DFT results

| Formula | Symmetry | Case | Functional | Remark | Workfunction [eV] | observed |
|---|---|---|---|---|---|---|
| Re1 S1 Te1 | F-43m | (001) surface plane, 10.0 Å thick film | r2SCAN meta-GGA | - | 4.7 | - |
| Pb2 S1 Se1 | R-3m | (11-20) surface plane, 6.5 Å thick film | DFT (PBE) | - | 4.3 | - |
| PtCoOSe | R3m | (11-20) surface, 9.2 Å film | DFT (PBEsol) | - | 5.1 | - |
| CoCuAl2 | P4/mmm | (110) surface, 8.2 Å film | DFT (PBE) | - | 4.7 | - |
| RuIr | R-3m | (11-20) surface, 8.1 Å film | DFT (PBE) | - | 4.5 | - |
| Al3 Cu2 | R-3m | (10-11) surface plane, 7.3 Å thick film | DFT (PBE) | - | 4.2 | - |
| C14 ScMn2 | - | (10-10) surface plane, 12.6 Å thick film | r2SCAN meta-GGA | doubtful | 3.3 | - |
| Al4 Ni3 Pt1 | P4/mmm | (110) surface plane, 6.1 Å thick film | DFT (PBEsol) | - | 4.9 | - |
| TiP-type ZrAs | - | (11-20) surface plane, 9.5 Å thick film | DFT (PBEsol) | - | 4.0 | - |
| Si2 Th3 | P4/mbm | (101) surface plane, 5.4 Å thick film | DFT (PBEsol) | - | 3.2 | - |
| Bi1 Sb1 Se4 Sn1 | - | Ge_Bi in a sheet, site fraction 1/4 | r2SCAN meta-GGA | doubtful | 5.5 | - |
| Ag2 Sc1 | - | (100)-oriented film, about 7 Å thick, with mercury in place of the outermost silver | DFT (PBE) | - | 3.9 | - |
| Ca1 Ge2 Pd2 | I4/mmm | (100) surface plane, 6.5 Å thick film | r2SCAN meta-GGA | - | 4.0 | - |
| Fe1 Ti1 | Pm-3m | (110) surface plane, 4.1 Å thick film | WC | - | 4.3 | - |
| HfZr2N3 | I4/mmm | (110) surface, 6.9 Å film | r2SCAN meta-GGA | - | 2.0 | - |
| rock-salt HfN | - | (001) surface plane, 6.7 Å thick film | DFT (PBEsol) | - | 2.3 | HfN (Fm-3m): work function 3.7 eV |
| Fe3 Ge1 | Pm-3m | (111) surface plane, 8.4 Å thick film | DFT (PBE) | - | 4.6 | - |
| Nb2AsP | Pc | (010) surface, 19.1 Å film | DFT (PBEsol) | - | 4.1 | - |
| B2 Fe1 Ni1 | I-4m2 | (100) surface plane, 7.4 Å thick film | DFT (PBE) | - | 4.9 | - |
| C2 Hf1 Nb1 | P4/mmm | (110) surface plane, 6.8 Å thick film | DFT (PBEsol) | - | 3.4 | - |
| Pd | Fm-3m | (001) surface, 15.5 Å film | BLYP | - | 4.9 | Pd (fcc, Fm-3m): work function 4.97 eV (photoelectric) |
| HfOs | Pm-3m | (110) surface, 4.6 Å film | DFT (PBEsol) | - | 4.4 | - |
| B20 FeSi | - | (001) surface plane, 6.7 Å thick film | rev-vdW-DF2 | doubtful | 4.8 | - |
| theta-TaN | P-6m2 | (11-20) surface plane, 7.3 Å thick film | DFT (PBE) | - | 4.5 | TaN (phase not stated): work function 4.3 eV (film, approximate, gate metal) |
| Mo1 Se4 Ta1 | Cm | 2D form, 1-layer | DFT (PBE) | - | 5.4 | - |
| Hf1 Si2 Zr1 | Pmn21 | (100) surface plane, 5.6 Å thick film | r2SCAN meta-GGA | - | 3.8 | - |
| Ni1 Si2 Zr1 | Pmn21 | (100) surface plane, 7.7 Å thick film | DFT (PBE) | - | 4.0 | - |
| face-centered cubic Co | - | (001) surface plane, 8.8 Å thick film | DFT (PBE) | - | 4.6 | Co (fcc, Fm-3m): work function 5 eV |
| Pt1 Se2 | - | I_Se in a sheet, site fraction 1/24 | DFT (PBEsol) | doubtful | 4.5 | - |
| perovskite LaRhO3 | - | (001) surface plane, 8.1 Å thick film | DFT (PBEsol) | - | 4.2 | - |
| O4 Ti1 V1 | Pmn21 | (100) surface plane, 5.6 Å thick film | DFT (PBEsol) | - | 4.7 | - |
| Co1 Fe1 | Pm-3m | (110) surface plane, 15.4 Å thick film | DFT (PBEsol) | doubtful: the cells may differ in a second way, such as a distortion that only some of them made, so their differences needn't come from the stated change | 4.9 | - |